compound  system  method  remark  result
single N2 molecule in an interstitial position in amorphous InGaZnO4 cooled from the melt at 3 K/ps  at a site beside a void where it rests at charge 0 as an N2 molecule, with N bonded to no metal, and N bonded to no metal, Fermi level at the conduction band minimum, against N2 gas  HSE06 hybrid DFT  a learned potential made the glass; not checked against measurements; without dispersion; one site in one model  formation energy (charge 0) 1.42 eV
MoCl adsorbed on the Mo(111) surface  -  RPBE//rev-vdW-DF2  the same calculation in rev-vdW-DF2 missed its lab check  formation energy (against Mo(s), HCl(g) and H2(g)) -1.78 eV
CHCNCH adsorbed on the Ir(111) surface  -  RPBE//rev-vdW-DF2  the same calculation in rev-vdW-DF2 missed its lab check  formation energy (against CH4(g), NH3(g) and H2(g)) 5.13 eV
Mo(CO)2 adsorbed on Si-terminated hexagonal MoSi2(10-11)  -  optB88-vdW//rev-vdW-DF2  the same calculation in rev-vdW-DF2 missed its lab check; the surface itself rearranges  formation energy (against Mo(s), CH4(g), H2O(g) and H2(g)) 2.82 eV
missing oxygen atom near the interface of o-Hf0.5Zr0.5O2(100) on a-SiO2  1.8 Å into the orthorhombic Hf0.5Zr0.5O2 from interface 2, at a site bonded to 1 Hf + 2 Zr, Fermi level at the VBM of orthorhombic Hf0.5Zr0.5O2, against O2 molecules  HISS  one site in one model; not converged with the cell's size; not checked against measurements  formation energy (charge +2) -2.31 eV
CH2CC adsorbed on the Ru(10-15) surface  -  RPBE//rev-vdW-DF2  the same calculation in rev-vdW-DF2 missed its lab check  formation energy (against CH4(g) and H2(g)) 3.19 eV
Ti(CH3)2 adsorbed on the N/Ti-terminated TiN(100) surface  -  rev-vdW-DF2  this method missed its lab check  formation energy (against Ti(s), CH4(g) and H2(g)) 1.04 eV
MoCp2 adsorbed on Si-terminated Mo3Si(110)  -  optB88-vdW//rev-vdW-DF2  the same calculation in rev-vdW-DF2 missed its lab check  formation energy (against Mo(s), CH4(g) and H2(g)) 10.53 eV
Cl_i in amorphous In2O3  at a site where it rests at charge -1 as a chloride ion, with Cl bonded to In at 2.52 Å, In at 2.68 Å, In at 2.81 Å, Fermi level at the conduction band minimum, against ½Cl2  HISS  a learned potential made the glass; not checked against measurements; one site in one model; includes a lasting rearrangement of the glass  formation energy (charge -1) -0.42 eV
N_O defect in a-In-Ga-Zn-O with a cation ratio of In:Ga:Zn = 3:1:2  at an O site originally bonded to Zn at 1.93 Å, In at 2.17 Å, Zn at 2.22 Å, In at 2.26 Å, Fermi level at the conduction band minimum, against ½N2 and ½O2  HISS  a learned potential made the glass; not checked against measurements, and a related check on crystals missed; one site in one model  formation energy (charge +1) 5.85 eV; formation energy (charge -1) 4.23 eV
N_O defect in a-In-Ga-Zn-O with a cation ratio of In:Ga:Zn = 2:1:3  at an O site originally bonded to Ga at 1.87 Å, Zn at 1.97 Å, Zn at 2.02 Å, Zn at 2.20 Å, Fermi level at the conduction band minimum, against ½N2 and ½O2  HSE06 hybrid DFT  a learned potential made the glass; not checked against measurements, and a related check on crystals missed; a single hole may be bound too weakly; one site in one model  formation energy (charge 0) 4.83 eV
CHCHCHCCH surface species on a TaSi2(10-12) slab with silicon termination  -  RPBE//rev-vdW-DF2  the same calculation in rev-vdW-DF2 missed its lab check  formation energy (against CH4(g) and H2(g)) 6.83 eV